Simulation summary

Calculations on NaBi [P4/mmm] (at 0.5 GPa) with PBEsol yield a unit-cell parameter a of 3.386 angstrom, a lattice parameter c of 4.774 angstrom, a theoretical density of 7.037 g/cm3, an average nearest-neighbor distance ⟨dNN⟩ of 3.381 angstrom, a distance from sodium to the closest atom in its first coordination shell of 3.381 angstrom and a longest Na bond length in the first coordination shell of 3.386 angstrom. Experiment gives NaBi (L1_0, P4/mmm) at ambient pressure a = 3.46, c = 4.8 Å. Experiment gives NaBi (P4/mmm) at ambient pressure a density of 6.65 g/cm³ (X-ray).
With PET-OMat-S (machine-learned potential), we obtain for monoclinic intermetallic SrMg2Al2 [Cm] an E_f of -0.09 eV/atom.
Calculations on Pb4C3Ge [P-4m2] with PET-OMAD-S (machine-learned potential) yield an atomic volume of 21.2 Å^3/atom.
With HSE06, we obtain for tetragonal Ge1 O4 Zr1 [P-4m2] a theoretical energy gap of 2.60 eV.
Calculations on trigonal C5 Ge1 Si6 [P3m1] with rev-vdW-DF2 yield an atomic volume of 12.2 Å^3/atom.
Calculations on B2 LuHg with PBE yield a Debye temperature from elastic constants of 172.3 K.
With SevenNet-0 (machine-learned potential), we obtain for rhombohedral Cd1 I1 N1 Zn1 [R3m] a minimum optical phonon frequency ω_min at the Γ point (imaginary modes negative) of 31.52 cm^-1.
With PBE, we obtain for tetragonal ordered Hf0.5Zr0.5O2 [P-4m2] a theoretical energy gap of 4.29 eV.
Calculations on Heusler MnRu2Si [Fm-3m] (+3% biaxial strain in the (001) plane, other dimensions held) with PBEsol yield an average DOS within approximately ±0.2 eV of the Fermi level of 0.608 states/eV per atom, an average vF of 2.893 10⁵ m/s, a spin polarization near the Fermi level of 94.37 %, a largest atomic spin magnetic moment of 2.941 μ_B, a strain energy Es of 39.88 meV per atom and a ⟨σ∥⟩ (tension positive) of 16.05 GPa.
With PBE+D3(BJ), we obtain for rhombohedral LiAgCl2 (lithium silver chloride) [R-3m] (-3% axial strain along [0001] at fixed cross-section) an electron effective mass m* of 0.38 m_0.
Calculations on orthorhombic ordered Ge0.5Si2Sn0.5C2 [Imm2] (under biaxial strain of +2% in the (001) plane) with GFN1-xTB (tight binding) yield an average DOS within approximately ±0.2 eV of the Fermi level of 0.188 states/eV per atom, a strain energy Es of 8.197 meV per atom and a ⟨σ∥⟩ (tension positive) of 4.902 GPa.
With HSE06@PBE, we obtain for tetragonal ordered Ba0.5Ca0.5HfO3 [P4/mmm] a theoretical energy gap of 5.45 eV.
Calculations on orthorhombic intermetallic NbWMo2 [Cmm2] (+3% axial strain along [100] at fixed cross-section) with PBE yield an average nearest-neighbor distance ⟨dNN⟩ of 2.762 angstrom, a distance from niobium to the closest atom in its first coordination shell of 2.798 angstrom and a longest Nb bond length in the first coordination shell of 3.288 angstrom.
With PBE, we obtain for tetragonal intermetallic LaSnPd2 [P4/mmm] (remark: without LO-TO splitting) a top zone-centre optical mode of 135 cm^-1.
With PET-MAD-S 1.6+D3(BJ) (machine-learned potential), we obtain for rhombohedral Cd7 S4 Se3 [R3m] an E_f of -0.80 eV/atom.
With PBEsol, we obtain for rhombohedral CaHf4O8 (calcium hafnium oxide) [R-3m] an atomic volume of 14.7 Å^3/atom.
With SCAN, we obtain for tetragonal MgTiO3 (magnesium titanium oxide) [P4mm] (at 10 GPa) (remark: doubtful) an electron effective mass m* of 0.84 m_0.
Calculations on monoclinic ordered Sn0.5Ge0.5 [Cm] with PBE yield a unit-cell parameter a of 6.175 angstrom, a lattice constant b of 5.617 angstrom, a lattice parameter c of 11.08 angstrom, a theoretical density of 6.617 g/cm3, an average nearest-neighbor distance ⟨dNN⟩ of 2.770 angstrom and a β angle of the conventional unit cell of 90.39 degrees.
Calculations on orthorhombic ordered Ga0.125Sc0.875N [Pmm2] with PBEsol yield an atomic volume of 13.9 Å^3/atom.
Calculations on rhombohedral CaY2CrO6 (calcium yttrium chromium oxide) [R-3] (at 4 GPa) with PBEsol yield an atomic volume of 12.1 Å^3/atom.
With PBEsol, we obtain for cubic Ba1 Hf1 O6 Pb1 Sr1 [F-43m] an E_f of -2.63 eV/atom.
Calculations on monoclinic Ge1 O7 Sn1 Y2 [Cm] (under biaxial strain of -0.75% in the (010) plane) with HSE06@PBE yield a theoretical smallest valence-to-conduction band gap at the same k-point of 5.105 eV.
With LDA, we obtain for wurtzite CdSe [P63mc] a hole effective mass (harmonic mean over directions) of 0.131 m_0. Experimentally, it has a hole mass of 0.6 m_e (density-of-states).
With PET-OMAD-S (machine-learned potential), we obtain for rhombohedral Y2Sc2InN5 (yttrium scandium indium nitride) [R3m] ([0001] axis strained uniaxially by -1.5%) an atomic volume of 12.5 Å^3/atom.